Calculated properties

Crystal; Space group; Case; Functional; Remark; Result
GaN; -; S_N–N_i pair, charge 0, Cs symmetry, local vibrational mode: the 2nd highest of 4; PBEsol at r²SCAN's lattice; -; harmonic wavenumber 794 cm-1
Si–Br bond rupture by F⁻(aq) in the post-halogen-etch silicon model cluster SiH(SiH3)2–Br; -; extra explicit waters: 3, etchant: 1 M, mechanism: associative; PBE0-D3(BJ)/SMD//B3LYP-D4; "this method missed its lab check; rough, as its top isn't a saddle"; "Gibbs energy barrier at 25 °C (largest rise from the reactants or any minimum reached first) 37.0 kJ/mol; log10 of the Eyring rate per bond in s⁻¹ (25 °C, 1 mol/L of etchant) 6.3"
zinc blende GeSi; F-43m, #216; Va_Ge–Va_Si pair, an ordered alloy, charge +1, spin 1/2, about Cs symmetry, nucleus: Si with 4 Ge at 2.39 to 2.43 Å, 3.92 Å from the atom with the most spin, mean of 2 alike; DD-PBE0 on HSE06 geometries; the isotropic part lacks core polarization; "isotropic ²⁹Si hyperfine coupling a -11.1 MHz; axial ²⁹Si hyperfine coupling b (A∥ = a + 2b) -1.35 MHz"
AlIr; Pm-3m, #221; glide on (110) with slip vector 1/2[1-11]; RPBE on r²SCAN geometries; "not checked against measurements; the energy rises all the way to the end"; unstable stacking fault energy (relaxed only along the normal) 1231 mJ/m²